Computed values

1. amorphous SiO₂ with 4.1 OH/nm², band of the symmetric C-H stretch of CH3 bonded to C (one mode per cell) at the reacting site after the step O-H* + O-Si(nPr)Cl2* → (O)2Si(nPr)Cl* + HCl (earlier: Si(nPr)Cl3 binds at O-H and loses Cl as HCl), slab model with a cell area of 1.5 nm²: rev-vdW-DF2 (remark: such values missed their lab check in r2SCAN+rVV10; one small patch, and a learned potential made the glass; the product may have lower forms) band position (harmonic approximation) 2936 cm⁻¹